Simulation summary

monoclinic Ag2AlBTe2Se2 (C2) by GGA-PBEsol -> average distance between each Se atom and its closest neighbour 2.074 Å, average distance between each Te atom and its closest neighbour 2.272 Å
cubic BaCaGe2O6 (Fm-3m) by GGA-PBEsol -> Hill shear modulus 122.4 GPa, VRH-averaged elastic modulus E 297.9 GPa, C11 300.1 GPa, C12 112.9 GPa, C44 146.5 GPa, Voigt-Reuss-Hill Poisson ratio ν_VRH 0.217